formula; space group; case; functional; remark; surface energy γ [J/m2]
As2 Co1 Cr1(100) surface; No. 31; 3.5 Å film; HSEsol; doubtful: it includes the strain energy of another functional's geometry; 1.03
BaCaZn; I4mm; (110) surface, 13.6 Å film; vdW-DF3-opt2; doubtful: it includes the strain energy of another functional's geometry; 0.52